compound; space group; case; theory; remark; result
La2O3(0001) (hexagonal phase, clean surface); -; "C atom (in C3H9Si; bonded to 3 H and Si; one of 3 alike) of reacted SiHMe3 (split into C3H9Si (on O) and H (on La)), coverage = 0.83/nm2"; r²SCAN ΔSCF on r²SCAN+rVV10 geometries; "not checked against measurements; other products may be lower"; initial-state part of the C 1s shift (relative to C bonded to 3 H and Si in gaseous SiHMe3) 0.19 eV
α-quartz SiO2; -; arsenic-sulfur pair (As_Si–S_O), charge 0, spin 1/2, about C1 symmetry, nucleus: Si with 4 O at 1.61 to 1.62 Å, 3.96 Å from the atom with the most spin; r²SCAN on HSE06 geometries; the isotropic part lacks core polarization; "Si-29 contact hyperfine constant -12.4 MHz; silicon-29 dipolar hyperfine coupling constant (A∥ − A_iso)/2 -0.80 MHz"
silyl-transfer reaction Ti(CH3)Cl3 + Si2Cl6 → Ti(SiCl3)Cl3 + SiCl3CH3 in the gas phase; -; -; ωB97X-D3(BJ); -; "distance between the newly bonded Ti and Si atoms in the first product 2.50 angstrom; Mayer bond index for the Ti-Si bond formed in the first product 0.92; Hirshfeld atomic charge of titanium in product 1 0.35 e; d(Si–C) of the new bond in the second product 1.84 angstrom; Mayer bond index for the Si-C bond formed in the second product 1.18; q_Hirshfeld(Si) in product 2 0.36 e"
the gas-phase ion-pair formation e⁻ + Ti(OMe)4(NHMe2) → Ti(OMe)3(NHMe2)⁺ + OCH3⁻ + e⁻; -; -; ωB97M-V//ωB97X-D3(BJ); not checked against measurements; thermochemical onset at 0 K 7.18 eV
on Rh(211), the step Rh(cyclo-CCHCHCHCH)(CH2CHCHCH2)(a) → Rh(CH2CHCHCH2)(a) + cyclo-CCHCHCHCH(a); -; -; harmonic transition-state theory on rev-vdW-DF2; "this method missed its lab check on barriers; an adsorbate's ring lies on the surface, and has nearly left its metal; no saddle, and the path may rise further"; "log₁₀ of the forward rate constant k_f (s⁻¹) at 200 °C 7.2; log₁₀ of the forward rate constant k_f (s⁻¹) at 300 °C 8.2; log₁₀ of the forward rate constant k_f (s⁻¹) at 400 °C 8.9"
Mo; Im-3m; ordered alloy with W on 1 of 16 Mo sites, neutral Mo15W cell of symmetry Pm-3m, in tension along [100], other stresses relaxed; r2SCAN; "not checked against measurements; earlier instabilities weren't tested"; "ideal tensile strength σ_ideal at the first Cauchy stress maximum 31.5 GPa; nominal tensile strain at the stress maximum 12.5 %"
(10-10) facet of β-Si3N4, bare before replacement of 2 N by 3 O at 6.0 nm⁻²; -; recoil ejection of SiO from the surface, SiO incl. shared ligands, outward surface-normal kick, 3 Si-O, 1 O-Si surface bonds, Si 2.42 Å below the top atom, 1.32 nm² cell, 0 K; r2SCAN; not checked against measurements; single-point removal energy of neutral SiO with no geometry optimization 17.29 eV
amorphous phase of In-Ga-Zn-O with 2:1:3 cation stoichiometry; -; "O atom (bonded to 2 Ga and 1 Zn; 2.39 Å from the defect) at interstitial H (charge +1; as a hydroxyl; nearest metals In at 2.7 Å, In at 2.8 Å, Zn at 2.8 Å, Zn at 2.8 Å and Ga at 3.1 Å)"; r2SCAN; "such values missed their lab check; a learned potential made the glass; includes a lasting rearrangement of the glass"; "¹⁷O quadrupole coupling C_Q (eQV_zz/h) 5.73 MHz; EFG asymmetry parameter η 0.41"
Si2CN4; Aea2; tantalum interstitial (Ta_i); r²SCAN with HSE06 band edges; "a lower state may be missing; spin-orbit coupling matters here, and is left out; less sure for a partly filled d or f shell; an unsure finite-size correction; the host's gap may be too narrow"; "transition level ε(3+/2+) measured from the VBM 0.51 eV; transition level ε(3+/2+) measured down from the CBM 5.26 eV; transition level ε(2+/+) measured from the VBM 1.42 eV; transition level ε(2+/+) measured down from the CBM 4.36 eV"
H_i near the interfaces of Hf0.5Zr0.5O2 with a SiO2 interlayer on Si(001); -; 1.3 Å inside amorphous SiO2 from interface 1 between SiO2 and the upper (001) surface of Si, coordinated by 1 Si (q = +1) or 1 Si (q = -1); TASK; "one site in one model; shallow levels aren't counted; its rebonding leaves an atom further out short of a bond; its depth differs with its charge"; "stable charge state q for E_F = E_V (Si) 1 e; most stable charge state for a Fermi level at the Si conduction-band edge -1 e"
dissociation of adsorbed H2 into 2 H adatoms on Ir(111) with CO preadsorbed at 7.8 nm⁻²; -; simulation cell of 1.03 nm² in the surface plane; rev-vdW-DF2; "this method missed its lab check on clean surfaces' barriers; DFT didn't follow the whole path; the clean surface's value is doubtful"; coverage-induced shift of the transition-state energy from its clean-surface value, both relative to the gas phase 0.11 eV
the reaction Al(hfac)Cl* → Al(hfac)* + Cl* on Al/Cu-terminated θ-CuAl2(101); -; hfac: hexafluoroacetylacetonate; rev-vdW-DF2; this method puts whole depositions too far uphill; reaction energy for separately adsorbed reactants and products 0.38 eV
excess Rh atom in non-crystalline MgSiO3; -; Fermi level in the centre of the gap; r²SCAN+rVV10 on r²SCAN geometries; "not checked against measurements; a learned potential made the glass"; equilibrium charge state 1 e
tetragonal HfO2:Si,Ce (P42/nmc, 3.12% Si and 3.12% Ce relative to all cations); -; 0 GPa, Hf30SiCeO64 quasirandom supercell, single configuration; r2SCAN; "not checked against measurements; the tetragonal cell is distorted, and is tetragonal only on average"; direction-averaged optical permittivity 4.72
amorphous phase of In-Ga-Zn-O with 2:1:2 cation stoichiometry; -; "O atom (bonded to 2 In and 1 Zn; 2.79 Å from the defect) at an O vacancy holding one H (charge +1; as H on metal; the missing O was bonded to 1 In, 1 Ga and 1 Zn; nearest metals Ga at 1.7 Å, In at 2.3 Å, Zn at 2.4 Å, In at 3.3 Å and Zn at 3.3 Å)"; HSE06 on r²SCAN geometries; "such values missed their lab check; a learned potential made the glass"; ¹⁷O quadrupole coupling C_Q (eQV_zz/h) 5.74 MHz
Si(100)-(2×1), with one Cl on each dimer atom; -; one impact of a neutral 75 eV Ar atom, incident along the normal, aimed at a point 0.1 Å from the middle of the widest gap between the top atoms, on a line that passes 1.90 Å from Si 1.2 Å below the top and 0.15 Å from Si 2.5 Å below the top, slab at 0 K, depths below the host's highest atom, negative above it; r²SCAN molecular dynamics; one trajectory, not a mean; "ΔE_pot at 0.7 fs -0.03 eV; ΔE_pot at 4.1 fs 0.03 eV; ΔE_pot at 7.5 fs 0.38 eV; ΔE_pot at 10.9 fs 1.12 eV; ΔE_pot at 14.4 fs 1.67 eV; ΔE_pot at 17.8 fs 1.38 eV"